We ran PET-MAD, in a cluster expansion on structures that the potential relaxed and DFT didn't on CaCu2Si2 (calcium copper silicide) in I4/mmm, no. 139 (pair: Cu Si) (remark: or higher) and found that its T for full site disorder (MLIP-based CE) is 4000 K.